Calculations on MgZnSe2 (No. 160) (+1.6% equibiaxial strain in (10-10)) with DFT-LDA yield a calculated minimum direct band gap of 1.415 eV.